Computed values

crystal & symmetry & system & theory & ionization energy [eV] & lab value \\
\hline
(11$\bar{2}$0)-oriented wurtzite GaAs surface & - & thickness t = 8.1 Å & GGA-PBE & 5.20 & GaAs (F-43m): ionisation energy = 5.4 eV (clean surface prepared in UHV, approximate) \\
(0001)-oriented corundum-type Ga$_{2}$O$_{3}$ surface & - & thickness t = 6.7 Å & HSE06@PBE & 8.53 & - \\
(001)-oriented TaAgS$_{3}$ surface & Pnma & thickness t = 12.3 Å & HSE06@PBE & 6.28 & - \\
Sb$_{2}$Se$_{2}$Te & R$\bar{3}$m & sheet, 1-layer-thick film & r²SCAN+D4 & 5.62 & - \\